{"compound": "MnFe2NiAl2", "space_group": "Amm2", "method": "GGA-PBEsol", "B0 [GPa]": 184}